DFT results

Crystal & Space group & Functional & Lattice constant a [angstrom] & Cell parameter along the c axis [angstrom] \\
\hline
K$_3$Nb$_2$O$_9$Ta & P4mm & DFT-PBEsol & 3.978 & 12.08 \\